Computed values

At the optB86b-vdW on r2SCAN geometries level, W migration by the interstitial mechanism in TiSi (Pnma) (axes b < c < a) (remark: not checked against measurements; a lower path may be missing) shows a migration barrier (along [010]) of 1.05 eV, a migration barrier (in all three dimensions) of 1.48 eV, a solution energy at the highest saddle (against bulk W) of 6.69 eV and a migration barrier as a true interstitial, never resting on a host atom's site of 0.40 eV.

According to HSE06, Ga on the Sn site paired with F on the O site in rutile SnO2 (charge +1, spin 1/2, about Cs symmetry, nucleus: Sn with 6 O at 2.01 to 2.20 Å, 2.2 Å from the atom with the most spin) (remark: the isotropic part lacks core polarization) has a principal ¹¹⁹Sn hyperfine value (smallest in size) of 94.9 MHz, a principal ¹¹⁹Sn hyperfine value (middle in size) of 97.7 MHz and a principal ¹¹⁹Sn hyperfine value (largest in size) of 111 MHz.

According to r2SCAN+rVV10, a Cl atom (bonded to Hf, and to Hf of the surface) of intact adsorbed HfCl4 on amorphous HfO2 with 6.7 F atoms/nm² (adsorbed at an areal density of 0.84/nm²) (remark: one small patch, and a learned potential made the glass; the surface is metastable, as it has a lower form; a bond of the surface opens) has a bond length Cl-Hf of 2.55 Å, a bond length Cl-Hf (to the surface) of 2.67 Å and a height above the adsorbate-free surface's top heavy atom of -0.7 Å.

At the r2SCAN level, a Zn atom (bonded to 3 O and 1 H; to 5 O without the defect; 1.82 Å from the defect) at an O vacancy with one H 2.2 Å away (charge -1; as H on metal; the missing O was bonded to 1 In, 1 Ga and 2 Zn; the metals nearest to the vacant site are Zn at 1.4 Å, Ga at 1.5 Å, Zn at 2.0 Å, In at 2.4 Å and Zn at 3.4 Å) in amorphous oxide with a metal composition of In:Ga:Zn = 4:2:3 (remark: such values missed their lab check; a learned potential made the glass; it may ionize in a larger cell; metals trap two of the electrons, and in HSE06 such forms are almost never as stable as charge +1; the sign means little, as η is near 1) shows a quadrupole coupling C_Q of ⁶⁷Zn of 14.7 MHz and a field-gradient asymmetry η of 0.90.

According to binary-encounter-Bethe (BEB) theory on G0W0 levels//ωB97X-D3(BJ), gaseous GeCl2Br2 (name: dibromodichlorogermane) (remark: not checked against measurements) has a total electron-impact ionization cross section at 12 eV of 0.231 Å², a total electron-impact ionization cross section at 15 eV of 2.74 Å², a total electron-impact ionization cross section at 20 eV of 7.36 Å², a total electron-impact ionization cross section at 30 eV of 13.1 Å², a total electron-impact ionization cross section at 50 eV of 17.3 Å² and a total electron-impact ionization cross section at 70 eV of 17.7 Å².

At the LAK on r2SCAN geometries level, an O atom (bonded to 3 In; 3.57 Å from the defect) at interstitial H (charge -1; as H on metal; nearest metals In at 1.8 Å, In at 2.3 Å, Ga at 2.4 Å, Ga at 2.6 Å and Ga at 2.9 Å) in amorphous InGaO_x (In/Ga = 3/1) (remark: such values missed their lab check; a learned potential made the glass; it may ionize in a larger cell; usually not the lowest form at this charge) shows a quadrupole coupling C_Q of ¹⁷O of 4.55 MHz.

At the PBEsol level, (K, Ta) co-doped Ruddlesden-Popper Sr5Ti4O13 (2 K on Sr sites and 2 Ta on Ti sites per 2 formula units) (most stable configuration found, zero-stress relaxation, SG C2, axes a ≤ b as in the ideal Ruddlesden-Popper cell) (remark: the same calculation in r2SCAN+rVV10 missed its lab check; the cell is polar, so this may be a frozen ferroelectric's response) shows a soft-mode frequency along a of 32 cm-1, a soft-mode frequency along b of 32 cm-1, a soft-mode frequency along c of 104 cm-1, a soft-mode share of the ionic permittivity along a of 0.14, a soft-mode share of the ionic permittivity along b of 0.21 and a soft-mode share of the ionic permittivity along c of 0.18.

According to HSE06 on r2SCAN geometries, an O atom (bonded to 1 In and 3 Zn; 3.11 Å from the defect) at an O vacancy (charge +2; the missing O was bonded to 2 In and 2 Zn; nearest metals In at 2.1 Å, Zn at 2.2 Å, In at 2.6 Å, Zn at 2.8 Å and In at 3.4 Å) in amorphous In-Ga-Zn oxide (In:Ga:Zn = 5:1:3) (remark: such values missed their lab check; a learned potential made the glass) has a quadrupole coupling C_Q of ¹⁷O of 2.57 MHz.

According to transition-state theory on PBEsol, a single tungsten atom on the (100) face of palladium (remark: the same calculation in r2SCAN+rVV10 missed its lab check on barriers; the adatom is metastable, as it's lower once it enters or rearranges the surface) has a rate per path of hopping in the easiest direction (25 °C) of 1.4e-29 s⁻¹, a rate per path of hopping in the easiest direction (100 °C) of 3e-21 s⁻¹, a rate per path of hopping in the easiest direction (250 °C) of 9.3e-12 s⁻¹ and a rate per path of hopping in the easiest direction (400 °C) of 1.7e-06 s⁻¹.

According to HSE06, Mo on Al's site in α-Al2O3 (R-3c) (charge +1, spin 1, about C1 symmetry, nucleus: Al with 6 O at 1.85 to 1.98 Å, 3.55 Å from the atom with the most spin, mean of 2 alike) (remark: the isotropic part lacks core polarization) has an isotropic ²⁷Al hyperfine coupling a of 5.21 MHz and an axial ²⁷Al hyperfine coupling b (A∥ = a + 2b) of 0.72 MHz.

According to r2SCAN, an H atom (of a hydroxyl; nearest O at 1.015 and 1.61 Å; its O has In at 2.14 Å (which has 5 O), In at 2.27 Å (6 O), In at 2.42 Å (6 O)) at interstitial H (charge +1; as a hydroxyl; nearest metals In at 2.5 Å, In at 2.6 Å, In at 2.7 Å, In at 2.8 Å and In at 2.9 Å) in amorphous In2O3 (remark: such values missed their lab check, which had only other elements; a learned potential made the glass) has a quadrupole coupling C_Q of ²H of 0.160 MHz and a field-gradient asymmetry η of 0.07.

According to HSE06, Y on the Hf site paired with La on the Hf site in hafnon (HfSiO4) (lowest formation energy configuration for each q) (remark: the supercell may bias an open shell's anisotropy; not checked against measurements) has a slope of the formation energy with tensile biaxial strain in the (001) plane (charge 0) of -434 meV/%, a slope of the formation energy with tensile strain under uniaxial stress along [100] (charge 0, minimum over orientations) of -208 meV/% and a slope of the formation energy with tensile strain under uniaxial stress along [100] (charge 0, maximum over orientations) of -206 meV/%.

According to ωB97M-V//ωB97X-D3(BJ), the gas-phase dissociation AsH(NEt2)2⁺ → As(NEt2)2⁺ + H (remark: not checked against measurements) has a dissociation energy at 0 K of 1.37 eV.

According to r2SCAN, In on the Ti site in TiTaN2 (#141) (chemically ordered alloy) (remark: not checked against measurements) has a solution energy (against bulk In and bulk Ti) of 5.43 eV.

At the PBEsol on HSE06 geometries level, Si on the N site paired with Hf on the Si site in β-Si3N4 (#176) (charge -2, spin 1/2, on the N site with 3 Si at a mean 1.74 Å, about C1 symmetry, nucleus: Si with 3 N at 1.78 to 1.83 Å and 1 Si at 2.39 Å, 2.39 Å from the atom with the most spin) (remark: the isotropic part lacks core polarization) shows an isotropic ²⁹Si hyperfine coupling a of -14.1 MHz and an axial ²⁹Si hyperfine coupling b (A∥ = a + 2b) of -11.7 MHz.

At the r2SCAN+rVV10 level, S-covered Al(100) at a coverage of 0.8 S atoms/nm², starting from the clean surface (A = 1.27 nm² per surface cell) shows a mean Bader charge before the modification (surface Al bonded to 1 S of the added atoms) of 0.00 e, a mean Bader charge after the modification (surface Al bonded to 1 S of the added atoms) of 0.53 e, a mean length of the intact back bonds to Al before the modification (surface Al bonded to 1 S of the added atoms) of 2.839 Å and a mean length of the intact back bonds to Al after the modification (surface Al bonded to 1 S of the added atoms) of 2.944 Å.

At the r2SCAN+rVV10 level, the reaction C2H5* + H* → C2H6(g) (recombinative desorption) at an adatom and the nearest rest atom (N-C2H5 and Al-H) on otherwise H-passivated AlN(0001) slab with the 2×2 N-adatom structure (lateral cell area of 1.00 nm²) shows a Bader charge of the reacting Al atom at the transition state of 2.45 e, a Bader charge of the reacting N atom at the transition state of -1.83 e, a Bader charge of the reacting H atom at the transition state of -0.69 e and a Bader charge of the reacting C atom at the transition state of -0.05 e.

At the optB88-vdW//rev-vdW-DF2 level, the surface reaction HCOOH(ads) → COOH(ads) + H(ads) on Mo(110) precovered with 2.3 ethylcyclopentadienyl groups per nm² (lateral cell area: 1.75 nm²) (remark: the same calculation in rev-vdW-DF2 missed its lab check on clean surfaces' barriers; the barrier may be far too high, as the path may not begin at the reactant's lowest pose; any barrier to entering the layer is left out) shows an energy of the transition state relative to the gas-phase reactant of -1.05 eV.

According to r2SCAN+rVV10 with HSE06 band edges, Cr on the Ge site in ordered GeSe0.25S0.75 (#2) (ordered alloy, 2i, first shell of 2 S plus 1 Se averaging 2.48 Å, optimal growth conditions for this defect, elemental-referenced chemical potentials -1.76 eV for Cr and 0 eV for Ge) (remark: not checked against measurements) has a formation energy with Fermi level at valence band top (charge +1) of 1.02 eV, a formation energy with Fermi level at valence band top (charge 0) of 1.32 eV, a formation energy with Fermi level at valence band top (charge -1) of 2.57 eV and a formation energy with Fermi level in mid gap of 1.32 eV.

According to transition-state theory on r2SCAN+rVV10, the reaction C-H* + ZnEt2 → C-ZnEt* + C2H6 (ligand exchange on a hydrogen-ended surface) on H-terminated diamond(111) with one H on each top C atom (lateral cell area of 0.88 nm²) (remark: not checked against measurements) has a log10 of the rate of crossing the barrier in s⁻¹ (from the gas at 1 Torr, per free site, 100 °C) of -27.6, a log10 of the rate of crossing the barrier in s⁻¹ (from the gas at 1 Torr, per free site, 200 °C) of -21.6, a log10 of the rate of crossing the barrier in s⁻¹ (from the gas at 1 Torr, per free site, 300 °C) of -17.7, a log10 of the rate of crossing the barrier in s⁻¹ (from the gas at 1 Torr, per free site, 400 °C) of -14.9, a log10 of the rate constant of crossing the barrier in s⁻¹ (from the adsorbed state, 100 °C) of -21.5 and a log10 of the rate constant of crossing the barrier in s⁻¹ (from the adsorbed state, 200 °C) of -14.3.

According to r2SCAN+rVV10, PH3 adsorbed on bare RuO2(110) (coverage 0.85 per nm², intact) (remark: the slab's magnetism is unchecked; the slab's magnetism is probably much exaggerated; at best metastable, as a reacted form is lower in r2SCAN+rVV10) has a shortest bond from adsorbate P to surface Ru of 2.37 Å and a largest change in P-H bond length on adsorption of -0.011 Å.

According to r2SCAN+rVV10//rev-vdW-DF2, the reaction Mo(N(CH3)2)4* → Mo(CH3NCH2)(N(CH3)2)3* + H* on Si-terminated tetragonal MoSi2(112) precovered with 4.8 I per nm² (1.65 nm² cell) (remark: the same calculation in rev-vdW-DF2 missed its lab check on clean surfaces' barriers; the layer rearranges into a higher form than its reference, and a lower one may exist; it binds differently on the clean surface) has an energy of the transition state less that on the clean surface, both relative to the gas of 1.72 eV.

According to HSE06, a B vacancy defect paired with N on the B site in h-BN (#194) (experimental lattice parameters, q = 0, S = 1/2, approximately Cs symmetry) has a net spin on all the B atoms of 0.02 electrons and a net spin on all the N atoms of 0.98 electrons.

At the RPBE//rev-vdW-DF2 level, SiH2(CH3)2(ads) → SiH2CH3(ads) + CH3(ads) on Ni(111) (remark: not checked against measurements) shows a reaction energy (each species adsorbed separately) of -0.71 eV.